Simulation summary

rev-vdW-DF2 predicts that the dissociation step *SiCl(CH3)2 → *SiClCH3 + *CH3 on the (111) facet of Cu (remark: this method missed its lab check) has an activation barrier relative to the adsorbed reactant of 1.19 eV.
RPBE//rev-vdW-DF2 predicts that the reaction cyclo[C(C(C)2)CCC(CH3)(O)CHCH]* → cyclo[C(CC)CCC(CH3)(O)CHCH]* + C* on Ru(10-11) has an activation barrier relative to the adsorbed reactant of 0.74 eV.
optB88-vdW//rev-vdW-DF2 predicts that the reaction cyclo[C(CCH2)CCHCHCH]* → cyclo[C(C)CCHCHCH]* + CH2* on Ni/Si-terminated NiSi(111) (remark: the same calculation in rev-vdW-DF2 missed its lab check; the barrier may be too low, as DFT didn't follow the whole path) has an activation barrier relative to the adsorbed reactant of 1.48 eV.
rev-vdW-DF2 gives Al(C2H5)3F* → Al(C2H5)3* + F* on Al/Ir-terminated IrAl(110) (remark: this method missed its lab check; a bond is so stretched that an adsorbate may be little more than its pieces) an activation barrier relative to the adsorbed reactant of 1.44 eV.
r²SCAN+rVV10//rev-vdW-DF2 predicts that the reaction SiCl* → Cl* + Si* on Si/Ti-terminated Ti5Si3(0001) (remark: the same calculation in rev-vdW-DF2 missed its lab check; run without spin, with rev-vdW-DF2's change with spin added; the program warned about an electronic state; the barrier may be too low, as DFT didn't follow the whole path) has an activation barrier relative to the adsorbed reactant of 0.08 eV.
rev-vdW-DF2 gives the dissociation step *CHC(C)C → *CCC + *CH on the (111) facet of Ni (remark: this method missed its lab check) an activation barrier relative to the adsorbed reactant of 0.53 eV.
rev-vdW-DF2 predicts that CH2OH* dissociation to HCHO* + H* at the (0001) surface of cobalt (remark: this method missed its lab check) has an activation barrier relative to the adsorbed reactant of 0.64 eV.
rev-vdW-DF2 predicts that the reaction SiI* → I* + Si* on Ru/Si-terminated CsCl-type RuSi(110) (remark: this method missed its lab check) has an activation barrier relative to the adsorbed reactant of 0.30 eV.
r²SCAN+rVV10//rev-vdW-DF2 predicts that SiI2CH3* → CH3* + SiI2* on Si-terminated Mo3Si(110) (remark: the same calculation in rev-vdW-DF2 missed its lab check) has an activation barrier relative to the adsorbed reactant of 1.52 eV.
optB88-vdW//rev-vdW-DF2 predicts that MoO2Cl2(a) → MoO2Cl(a) + Cl(a) on the Si-terminated (112) face of the tetragonal polymorph of MoSi2 (remark: the same calculation in rev-vdW-DF2 missed its lab check) has an activation barrier relative to the adsorbed reactant of 0.22 eV and an apparent activation barrier, referenced to the gas-phase reactant of -2.80 eV.
optB88-vdW//rev-vdW-DF2 gives CHCHCHC* dissociation to CCHCHC* + H* at the (111) surface of iridium (remark: the same calculation in rev-vdW-DF2 missed its lab check) an activation barrier relative to the adsorbed reactant of 0.43 eV.
rev-vdW-DF2 gives C2H6* dissociation to C2H5* + H* at the (110) surface of molybdenum (remark: this method missed its lab check) an activation barrier relative to the adsorbed reactant of 0.65 eV and an apparent activation barrier, referenced to the gas-phase reactant of 0.40 eV.
r²SCAN+rVV10//rev-vdW-DF2 predicts that the reaction Ru(tmm)(CO)3* → Ru(tmm)(CO)2* + CO* on Al-terminated RuAl(100) (tmm: trimethylenemethane) (remark: the same calculation in rev-vdW-DF2 missed its lab check; DFT didn't follow the whole path) has an activation barrier relative to the adsorbed reactant of 0.45 eV and an apparent activation barrier, referenced to the gas-phase reactant of -1.08 eV.
optB88-vdW//rev-vdW-DF2 predicts that SiH3Cl(ads) → SiH2Cl(ads) + H(ads) on TiSi(210) (Si termination, b < c < a setting) (remark: the same calculation in rev-vdW-DF2 missed its lab check) has an activation barrier relative to the adsorbed reactant of 0.16 eV and an apparent activation barrier, referenced to the gas-phase reactant of -1.18 eV.
RPBE//rev-vdW-DF2 predicts that Al(CH3)Cl* → Al(CH3)* + Cl* on Al/Sc-terminated Al3Sc(111) has an activation barrier relative to the adsorbed reactant of 0.16 eV.
RPBE//rev-vdW-DF2 gives the elementary step CCCC* + * → CCC* + C* on Rh(111) an activation barrier relative to the adsorbed reactant of 1.24 eV.